Computed values

Formula; Space group; System; experimental value; Theory; Result
H2Al2SO3; -; sheet; -; PBEsol; "out-of-plane distance between the outermost atoms 5.649 angstrom; cell parameter a 3.067 angstrom; b 3.631 angstrom; average distance between each O atom and its closest neighbour 1.559 angstrom; average distance between each S atom and its closest neighbour 1.365 angstrom"
ordered Ga0.4Al0.6Sb; C2; (100) surface plane, 19.4 Å slab; -; PBEsol; calculated minimum direct band gap 0.597 eV
hcp Pt; -; (10-10) surface plane, 9.6 Å slab; Pt (Fm-3m): mean surface energy 2.28 J/m² (polycrystal); MEAM (force field); surface energy σ 1.54 J m⁻²
ordered W0.5Mo0.5S1.75Se0.25; P3m1; V(S)[0] (site 2 of 7), pure-element reservoirs, 36-atom supercell; -; rev-vdW-DF2; defect formation enthalpy ΔHf 3.23 eV